Calculated properties

| crystal | case | functional | result |
|---|---|---|---|
| gaseous PbI2 | name: lead diiodide | ωB97X-D3(BJ) | center-to-ligand Pb-I separation 2.743 Å; I–Pb–I interatomic angle 99 degrees |
| gaseous PbI4⁻ | doublet, anion of: lead tetraiodide | ωB97X-D3(BJ) | center-to-ligand Pb-I separation 2.843 Å; smallest iodine–lead–iodine angle 109 degrees; largest I–Pb–I bond angle 110 degrees |